Simulation summary

When a (100) slab of tetragonal Cs2CuAuBr6 (I4/mmm) (7.5 Å slab) is calculated with GGA-PBEsol, the surface energy is 0.12 J/m2.
When a (110) slab of cubic K2NaRhF6 (Fm-3m) (8.9 Å slab) is calculated with HSE, the surface energy is 0.46 J/m2.
We ran HISS on a (10-10) slab of hexagonal BaPdIn (P-62m) (20.1 Å slab) (remark: doubtful: it includes the strain energy of another functional's geometry) and found that its surface energy is 0.52 J/m2.
We ran r²SCAN on a (100) slab of monoclinic LaTiO3 (lanthanum titanium trioxide) (C2/m) (13.1 Å slab) and found that its surface energy is 0.58 J/m2.
When the (0001) surface of Ni3Cu2Al (P-3m1) (12.3 Å film) is calculated with HSE (remark: doubtful: it includes the strain energy of another functional's geometry), the surface energy is 2.03 J/m2.
When a (100) slab of tetragonal CaAuBi2 (I4/mmm) (7.0 Å slab) is calculated with PET-OMAD-S (machine-learned potential), the surface energy is 0.56 J/m2.
When a (101) slab of tetragonal ScTa2Ga4 (I4/mmm) (4.2 Å slab) is calculated with r²SCAN, the surface energy is 1.59 J/m2.
We ran LDA on a (110) slab of orthorhombic Ag2SbTe2Se (Cmc2_1) (12.4 Å slab) (remark: doubtful: it includes the strain energy of another functional's geometry) and found that its surface energy is 0.29 J/m2.
When a (10-10) slab of hexagonal CoMoP2 (P6_3/mmc) (14.2 Å slab) is calculated with HSE (remark: doubtful: it includes the strain energy of another functional's geometry), the surface energy is 2.27 J/m2.
We ran r²SCAN on a (11-20) slab of rhombohedral HgZn2S3 (R3m) (3.9 Å slab) and found that its surface energy is 0.29 J/m2.
When a (10-10) slab of hexagonal ScNiSn (P-62m) (18.5 Å slab) is calculated with GGA-PBEsol, the surface energy is 1.64 J/m2.
We ran HISS on a (11-20) slab of rhombohedral V3Ru4Zn (R-3m) (6.3 Å slab) (remark: doubtful: it includes the strain energy of another functional's geometry) and found that its surface energy is 3.01 J/m2.
We ran HSE12s on the (010) surface of TaNbW6 (Imm2) (11.2 Å film) (remark: doubtful: it includes the strain energy of another functional's geometry) and found that its surface energy is 3.57 J/m2.
We ran GGA-PBEsol on a (11-20) slab of trigonal Co3AgCu2 (P3m1) (3.8 Å slab) and found that its surface energy is 1.98 J/m2.
When a (110) slab of monoclinic Y4N2STe2 (C2/m) (11.1 Å slab) is calculated with vdW-DF-cx (remark: doubtful: it includes the strain energy of another functional's geometry), the surface energy is 0.97 J/m2.
When a (010) slab of orthorhombic ScTiN (Pnma) (9.4 Å slab) is calculated with MS-PBEl (remark: doubtful: it includes the strain energy of another functional's geometry), the surface energy is 2.00 J/m2.
We ran r²SCAN on a (100) slab of tetragonal FeCo8 (I4/mmm) (3.7 Å slab) (remark: doubtful: it includes the strain energy of another functional's geometry) and found that its surface energy is 2.66 J/m2.
We ran PET-MAD-S 1.6+D3(BJ) (machine-learned potential) on the (11-20) surface of SrTiF6 (R-3m) (14.3 Å film) and found that its surface energy is 0.31 J/m2.
When a (110) slab of tetragonal Mg4Ag5Bi (P4/mmm) (9.5 Å slab) is calculated with HSE (remark: doubtful: it includes the strain energy of another functional's geometry), the surface energy is 0.69 J/m2.
When the (001) surface of La2Au (Pnma) (14.1 Å film) is calculated with HSE03 (remark: doubtful: it includes the strain energy of another functional's geometry), the surface energy is 0.81 J/m2.
When the (001) surface of La3PAs2 (Immm) (6.4 Å film) is calculated with r²SCAN, the surface energy is 1.28 J/m2.
We ran HISS on a (001) slab of orthorhombic TiCoP (Pnma) (10.2 Å slab) (remark: doubtful: it includes the strain energy of another functional's geometry) and found that its surface energy is 3.09 J/m2.
When a (100) slab of tetragonal ScTaGa (P4/nmm) (9.7 Å slab) is calculated with PET-OMat-S (machine-learned potential), the surface energy is 1.82 J/m2.
We ran MACE-MPA-0 (machine-learned potential) on a (100) slab of tetragonal CaNiCN (P4/nmm) (8.6 Å slab) and found that its surface energy is 1.09 J/m2.
When a (010) slab of monoclinic In2HfSiO7 (Cm) (4.4 Å slab) is calculated with r²SCAN, the surface energy is 1.28 J/m2.
We ran PET-OMat-S (machine-learned potential) on the (100) surface of Sr2MgIn2 (P4/mbm) (15.8 Å film) and found that its surface energy is 0.52 J/m2.
When a (110) slab of tetragonal Ag7Cu3 (P4/mmm) (4.0 Å slab) is calculated with HSE (remark: doubtful: it includes the strain energy of another functional's geometry), the surface energy is 0.96 J/m2.
We ran r²SCAN on a (001) slab of orthorhombic Hf2Au8Zn (Immm) (12.7 Å slab) and found that its surface energy is 1.43 J/m2.
When a (11-20) slab of trigonal Sc2O (P-3m1) (6.4 Å slab) is calculated with GGA-PBEsol, the surface energy is 1.36 J/m2.
We ran GGA-PBEsol on a (001) slab of orthorhombic Sr3In2P4 (Pnnm) (8.6 Å slab) and found that its surface energy is 0.86 J/m2.
When the (001) surface of V4Pd5 (I4/mmm) (5.5 Å film) is calculated with HSE (remark: doubtful: it includes the strain energy of another functional's geometry), the surface energy is 1.71 J/m2.
When the (001) surface of Ca2AgN (Cmcm) (14.6 Å film) is calculated with optB88-vdW (remark: doubtful: it includes the strain energy of another functional's geometry), the surface energy is 0.71 J/m2.